Computed values

r2SCAN+SOC run on Ca5GaGe2 [I4/mcm], Si substituting for Ge, 1 in 8 finished: mean density of states in a window of roughly ±0.4 eV centred on E_F = 0.601 states/eV per atom
r2SCAN run on SnSi5C2Ge4 [P1], neutral Si vacancy (site 4 of 5), 24-atom cell finished: mean density of states in a window of roughly ±0.4 eV centred on E_F = 0.128 states/eV per atom
r2SCAN run on intermetallic CaLaZnIn [F-43m, no. 216], Pb replacing In (Pb_In), 1 out of 8 finished: mean density of states in a window of roughly ±0.4 eV centred on E_F = 0.549 states/eV per atom
PBEsol run on Au3Cu5Sn8 [P3m1], neutral Cu vacancy (site 4 of 5), 48-atom cell finished: mean density of states in a window of roughly ±0.4 eV centred on E_F = 0.351 states/eV per atom
HLE17 run on zirconium rhenium sulfide (ZrReS4), Bi replacing Re (Bi_Re) in a sheet, 1 out of 6 finished: mean density of states in a window of roughly ±0.4 eV centred on E_F = 0.403 states/eV per atom
HSE06 run on intermetallic TiZnIn2 [P4/mmm, no. 123] finished: mean density of states in a window of roughly ±0.4 eV centred on E_F = 0.284 states/eV per atom
r2SCAN+SOC run on strontium calcium palladium antimonide (Sr2CaPd3Sb4) [P-4m2, no. 115], neutral antisite Sb on the Pd sublattice (Sb_Pd) (5-fold site), 30-atom host supercell finished: mean density of states in a window of roughly ±0.4 eV centred on E_F = 0.404 states/eV per atom
vdW-DF3-opt1 run on intermetallic RuAl5 [I4/mcm, no. 140], neutral native Al interstitial (Al_i), 24-atom host supercell finished: mean density of states in a window of roughly ±0.4 eV centred on E_F = 0.405 states/eV per atom